First-principles data

HZO (HfZrO4) (Pc), nearest-neighbor Ta_Hf–Mg_Hf pair, polar orthorhombic phase, Hf and Zr in alternate (001) planes, charge -2, spin 1/2, about C1 symmetry, nucleus: Zr with 7 O at 2.04 to 2.27 Å, 3.41 Å from the atom with the most spin by HSE06 (remark: not checked against measurements) => ⁹¹Zr nuclear quadrupole coupling constant (NQCC) -19.9 MHz, ηQ 0.67
monoclinic zirconia (P2_1/c), nearest-neighbor O_i–Ti_Zr pair, charge +1, spin 1/2, about C1 symmetry, nucleus: Zr with 8 O at 2.05 to 2.78 Å, 2.78 Å from the atom with the most spin by HSE06 => ⁹¹Zr nuclear quadrupole coupling constant (NQCC) -39.7 MHz, ηQ 0.57, Voronoi spin population of the atom -0.005 electrons, l = 1 component of the spin population in the atom's PAW sphere 0.001 electrons, integrated d spin density inside the atomic PAW sphere -0.005 electrons